* HfO2 in space group Pca2₁ (No. 29), (011)-oriented film under +2% epitaxial (biaxial) strain, coherent switching in which polar and spacer layers interchange: HSE06 on r2SCAN+rVV10 geometries (remark: not checked against measurements) switching barrier 73.0 meV per formula unit
* amorphous Si2N2O (1.7 NH2/nm², 3.4 OH/nm², 3.4 NH/nm²), reaction N-H* + Ge2H6 → N-GeH3* + GeH4, slab cell with a surface area of 1.18 nm²: optB88-vdW//r2SCAN+rVV10 (remark: not checked against measurements; its edge-sharing tetrahedra may be unusually reactive; one patch of a glass that a learned potential made; the slab has a lower form) reaction energy (from the separated reactants to the adsorbed products) -0.25 eV, reaction energy (from the separated reactants to the separated products) 0.13 eV, desorption energy of the gaseous product 0.38 eV
* cubic iridium (Ir) (space group Fm-3m), randomly distributed B interstitials, 2.9 defects per 100 lattice sites: DFT-PBEsol density 22.3 g/cm³, volume change from the perfect crystal with as many sites (uncertain by 0.5 points or more) 1.8 %
* the aqueous cleavage of the In-O bond of In(OH)2(H2O)-OSn(OH)3 (a cluster model of an oxide of In, Ga, Zn or Sn, such as IGZO or ITO) by oxalic acid, 3 further explicit waters, etchant at 1 mol/L, a path on which the metal first binds the new group: ωB97M-V/C-PCM//B3LYP-D4 (remark: this method missed its lab check; no saddle was found, so a constrained structure stands in for it; includes the metal's uptake of water; the metal may hold too few waters; forms with a further bridge, which can be much lower, were left out) Gibbs energy of the second transition state relative to the separated reactants (In-O forms, 25 °C) -7.4 kJ/mol
* β-moly disilicide (space group P6_222), Cl_i: DFT-HSE06 (remark: an unsure finite-size correction; a lower state may be missing; this method missed its lab check) transition level above valence band (+1/-1) 0.30 eV, transition level below conduction band (+1/-1) 0.24 eV
* Σ19 (331)[1-10] symmetric tilt grain boundary in diamond-cubic Si: DFT-PBEsol (remark: not checked against measurements) work of separation 3.06 J/m²
* tetragonal tungsten silicide (WSi2) (space group I4/mmm), C11b structure, uniaxial tension along [110], all other stress components relaxed: RPBE (remark: past the first instability in r2SCAN) true tensile stress (at 12.5% tensile strain) 33.3 GPa, true tensile stress (at 15% tensile strain) 36.0 GPa, true tensile stress (at 17.5% tensile strain) 37.8 GPa, true tensile stress (at 20% tensile strain) 38.9 GPa, true tensile stress (at 22.5% tensile strain) 39.2 GPa, true tensile stress (at 25% tensile strain) 39.0 GPa
* Rh(acac)3* → Rh(acac)2* + acac* on H-precovered Rh(111) (5.1 H/nm²), 1.57 nm² cell, acac: acetylacetonate: RPBE//rev-vdW-DF2 (remark: DFT didn't follow the whole path; the clean surface's value is doubtful) energy of the transition state less that on the clean surface, both relative to the gas 0.33 eV
* reaction Ru(PF3)* → Ru* + PF3* on Ru(0001) precovered with 5.9 CO per nm², lateral cell area: 1.02 nm²: rev-vdW-DF2 (remark: this method puts whole depositions too far uphill) reaction energy (each species adsorbed separately) -0.05 eV
* gas-phase reaction Mo(C6H6)(CO)3 → Mo(CO)3 + C6H6: a collision-limit estimate on ωB97M-V//PBE0-D3(BJ) (remark: not checked against measurements) log10 of an upper bound on the high-pressure rate constant in s⁻¹ (200 °C) -10.0, log10 of an upper bound on the high-pressure rate constant in s⁻¹ (300 °C) -5.0, log10 of an upper bound on the high-pressure rate constant in s⁻¹ (400 °C) -1.5
* aqueous [Mg(NH2OH)(OH)(H2O)4]⁺, octahedral, singlet, ligand bound by 1 amine N, protonated at O on N; ligand, in any protonation state: hydroxylamine: B3LYP-D4/C-PCM with no outer waters highest harmonic wavenumber 3839 cm-1
* amorphous SiO2 with 4.1 OH per nm², reaction O-H* + HfCl4 → O-HfCl3* + HCl at a full inhibitor layer of benzotriazole (bound by benzotriazole + OH* → C6H4N3* + H2O; 2.1 per nm²), 1.45 nm² cell: r2SCAN+rVV10 (remark: not checked against measurements; one patch of a glass that a learned potential made; the slab has a lower form) transition-state energy (relative to the separated reactants) -0.28 eV, activation barrier (from the adsorbed state) 0.86 eV, shift of the transition-state energy by the inhibitor (inhibited less uninhibited surface, each at its best site) 0.46 eV, reaction energy (from the separated reactants to the adsorbed products) -0.32 eV, reaction energy (from the separated reactants to the separated products) -0.11 eV
* amorphous Al2O3 with 7.2 OH/nm², reaction OH* + APTES → C9H22NO3Si* + H2O (APTES = (3-aminopropyl)triethoxysilane), slab cell with a surface area of 1.11 nm²: r2SCAN+rVV10 (remark: one patch of a glass that a learned potential made; the slab has a lower form) length of the new Al-N bond in the product 1.79 Å
* low-density amorphous structure of InGaZnO4 at 4.75 grams per cubic centimetre, In atom (with a share of the trapped electrons; neighbours O at 2.15, 2.22 and 2.36 Å; nearest metal Zn at 2.72 Å; 3.9 Å from the defect) at interstitial H (charge -1; as a hydroxyl; nearest metals Zn at 2.5 Å, Zn at 2.5 Å, Zn at 3.2 Å, Ga at 3.6 Å and In at 3.6 Å): LAK on r2SCAN geometries (remark: such values missed their lab check, which had only other elements; a learned potential made the glass; metals trap two of the electrons, and in HSE06 such forms are almost never as stable as charge +1) quadrupole coupling C_Q of ¹¹⁵In -358 MHz, field-gradient asymmetry η 0.50
* oxidative attack of H2O2 on the Si–Si bond of SiF3–Si(SiH3)3 (a cluster representing silicon) in water, with 3 extra water molecules treated explicitly, 1 mol L⁻¹ etchant, oxidation via a multistep mechanism: ωB97M-V/C-PCM//B3LYP-D4 (remark: this method missed its lab check; the change with temperature is unreliable) log10 of the Eyring rate per bond in s⁻¹ (80 °C, 1 mol/L of etchant) 1.2
* scandium-doped wurtzite AlN (41.7% of cation sites), (0001)-oriented film at +1% biaxial strain, single Al28Sc20N48 special quasirandom structure, lowest unconstrained polarization-switching path found for 48 formula units: r2SCAN+rVV10 (remark: not checked against measurements) switching barrier 45.0 meV per formula unit
* cubic carbon (C) (space group Fd-3m), interstitial helium at an intrinsic stacking fault on the (111) plane, 0 charge state, referenced to its preferred site in the bulk: r2SCAN (VASP) (remark: not checked against measurements) site energy (1.0 Å from the fault's middle, beside 6 C) -1.460 eV, site energy (3.4 Å from the fault's middle, beside 4 C) 0.015 eV, site energy (9.0 Å from the fault's middle, beside 4 C) 0.000 eV
* In-Ga-O in the amorphous phase (In:Ga at. ratio 2:1), nearest metal to an H on metal at an O vacancy holding one H (charge +1): LAK ΔSCF on r2SCAN geometries (remark: not checked against measurements; a learned potential made the glass; some sites include a lasting rearrangement of the glass) scatter (1σ) of the core-level In 3d binding-energy shift (over 4 sites where that is In) 0.31 eV
* amorphous oxide with a metal composition of In:Ga:Zn = 5:1:6, Zn atom (neighbours O at 1.89, 1.92 and 1.95 Å; nearest metal Zn at 2.77 Å; 1.81 Å from the defect) at an O vacancy (charge +1; the missing O was bonded to 1 In, 1 Ga and 2 Zn; nearest metals Zn at 1.8 Å, Zn at 1.8 Å, In at 2.6 Å, Ga at 2.9 Å and Zn at 3.5 Å): DFT-r2SCAN (remark: a learned potential made the glass; it may ionize in a larger cell; this form is never the stable one in HSE06) net s spin on the atom (in its PAW sphere) 0.038 electrons, net p spin on the atom (in its PAW sphere) 0.046 electrons, net d spin on the atom (in its PAW sphere) 0.008 electrons
* gas-phase dissociative electron attachment e⁻ + AsH2(OMe) → AsH(OMe) + H⁻: B2GP-PLYP-D3(BJ)//ωB97X-D3(BJ) (remark: not checked against measurements) thermochemical threshold energy at 0 K 2.37 eV
* cross-layer N_SeV_Se complex in suspended monolayer 2H-WSe2: DFT-HSE06 (remark: not checked against measurements) binding energy (positive if they attract) (between neutral defects) 0.75 eV
* In-Zn-O in the amorphous phase (In:Zn at. ratio 1:2), O atom (bonded to 1 In and 3 Zn at 1.97 to 2.07 Å), quenched, defect-free, sample ID 2: r2SCAN with semicore states (remark: such values missed their lab check; a learned potential made the glass) quadrupole coupling C_Q of ¹⁷O -1.20 MHz
* threefold-coordinated Ga with a dangling bond, bonded to two As and one O, near the interface of Al2O3 on the Ga-terminated GaAs(001) surface, 0.8 Å into the GaAs from interface 1, the upper cation-terminated (001) face of GaAs against Al2O3, total charge 0, reaction: Ga-H + H′2 → Ga-H′ + HH′: DFT-HSE06 (remark: one path at one site in one model; a doubtful saddle; no saddle lies above both ends; not checked against measurements) reverse barrier 0.95 eV
* ionizing collision of an electron with a free IrHF3 molecule producing IrF3 + H⁺ + 2e: ωB97M-V//ωB97X-D3(BJ) (remark: not checked against measurements) thermochemical threshold energy at 0 K 15.91 eV
* amorphous oxide with a metal composition of In:Ga:Zn = 1:1:2, O atom (bonded to 1 In, 1 Ga and 1 Zn; to 1 In, 1 Ga and 2 Zn without the defect; 1.88 Å from the defect) at interstitial H (charge -1; as a hydroxyl; nearest metals In at 2.5 Å, In at 2.6 Å, In at 2.8 Å, Zn at 2.8 Å and Ga at 3.0 Å): LAK on r2SCAN geometries (remark: such values missed their lab check; a learned potential made the glass; metals trap two of the electrons, and in HSE06 such forms are almost never as stable as charge +1; includes a lasting rearrangement of the glass) quadrupole coupling C_Q of ¹⁷O 3.33 MHz
* gaseous GeH2(OH)2⁻, doublet, anion of: dihydroxygermane: ωB97X-D3(BJ) (remark: the ion is at best metastable) O-Ge-O angle 153 degrees
* beta-gallium sesquioxide, Cu_Ga, charge 0, spin 1, on the Ga site with 6 O at a mean 2.00 Å, about Cs symmetry, nucleus: O with 2 Ga at 1.84 to 1.94 Å and 1 Cu at 1.97 Å, 1.97 Å from the atom with the most spin, mean of 2 alike: DFT-HSE06 isotropic ¹⁷O hyperfine coupling a -31.0 MHz, axial ¹⁷O hyperfine coupling b (A∥ = a + 2b) -15.2 MHz, quadrupole coupling eQVzz/h of ¹⁷O 6.19 MHz, field-gradient asymmetry η 0.40, net spin on the atom (in its Voronoi cell) 0.173 electrons, net s spin on the atom (in its PAW sphere) 0.009 electrons
* SH⁻ + Sn(SH)3 fragmentation channel in DEA to gaseous Sn(SH)4: B2GP-PLYP-D3(BJ)//ωB97X-D3(BJ) (remark: not checked against measurements) thermochemical threshold energy at 0 K 0.66 eV
* Cu_4 cluster on the clean RuO2(110) surface, most stable structure located, not reacted with the substrate: RPBE (remark: the same calculation in r2SCAN+rVV10 missed its lab check; the slab's magnetism may be an artefact) binding energy per atom against isolated adatoms (positive if bound) 0.71 eV, energy to detach one atom as an isolated adatom 0.99 eV, energy per atom relative to the bulk metal 0.61 eV, binding energy per atom against free atoms (positive if bound) 2.43 eV, energy to split into adsorbed clusters of 2 and 2 atoms 0.28 eV
* gallium mononitride (GaN), Ru_Ga, total spin moment of 1 μB in the +2 charge state and 0 μB in the +1 charge state: HSE06 + one-dimensional multiphonon theory (remark: other routes probably dominate; such values missed their lab check badly, and real capture can be far faster) direct multiphonon capture cross-section at 300 K (hole capture at charge +1) 7.8e-20 cm², direct multiphonon capture cross-section at 150 K (hole capture at charge +1) 1.8e-20 cm², direct multiphonon capture cross-section at 450 K (hole capture at charge +1) 1.4e-19 cm², direct multiphonon capture coefficient at 300 K (hole capture at charge +1) 7.9e-13 cm³/s, activation energy of the capture cross-section near 300 K (hole capture at charge +1) 0.04 eV
* hydrogenated a-SiCN containing 21 atom % H (Si46N32C26H28 supercell), reaction Si-H + HF → Si-F + H2 of one molecule with one Si-H bond, single site chosen for low TS energy, bond length: 1.49 Å, attacked Si coordination: 1 H + 1 N + 2 C, leaving H coordination: 1 Si: PBE0-D3(BJ) on r2SCAN+rVV10 geometries (remark: the same calculation in r2SCAN+rVV10 missed its lab check on reaction energies; the glass is a bond-switching model; other bonds change too; this glass's gap and easiest reactions may be those of defects) reaction energy (from the free gas and the empty glass, with the by-product removed to the gas, negative if favourable) -1.45 eV
* indium-doped wurtzite Al0.75Sc0.25N (4.17% of cation sites), relaxed lattice parameters and positions (zero stress), one Al34Sc12In2N48 SQS, no configurational averaging: DFT-HSE06 (remark: this method missed its lab check) calculated band gap (counting any defect levels) 4.77 eV